{"formula": "InSb", "sg": "P4/mmm", "xc": "SCAN", "density of states within about 0.2 eV of the Fermi level [states/eV per atom]": 0.523, "mean Fermi velocity [10⁵ m/s]": 11.09}
{"formula": "zinc-blende Si0.5Ge0.5", "xc": "DFT (LDA)", "shear modulus (Hill average) [GPa]": 57.80, "Young's modulus (Hill average) [GPa]": 141.6, "energy relative to the P3m1 structure [meV/atom]": -8.67, "Poisson's ratio (Hill average)": 0.225, "Vickers hardness (empirical estimate) [GPa]": 8.728}